1. Sc5Si3 (P6_3/mcm, hexagonal): r2SCAN meta-GGA adhesion work on the Cu(001) surface (r2SCAN meta-GGA) 2.45 J m-2, γ_int with Cu(001) (r2SCAN) 0.71 J m-2, r2SCAN wetting ratio with Cu(001) 0.70